Calculated properties

Compound & Symmetry & System & Functional & Result \\
\hline
hafnium iridium gold silicide (Hf₄IrAuSi₄) & P4/m & - & MACE-MPA-0 (machine-learned potential) & Voigt–Reuss–Hill shear modulus 80.80 GPa; VRH-averaged elastic modulus E 207.0 GPa; Γ-point frequency of the computational cell's topmost phonon branch 375.0 cm⁻¹; Hf₂IrSi₂–Hf₂AuSi₂ mixing energy (P4/mbm endmembers as reference) -10.89 meV atom⁻¹; Poisson's ratio (Hill) 0.281; polycrystalline longitudinal sound velocity 4.652 km s⁻¹ \\
intermetallic Rh₂In₂Sn & - & (101̄0) thin film, about 8 Å thick (on the ordered crystal's own axes), with Pb for the outermost In & PBEsol & E_vac − EF 4.24 eV \\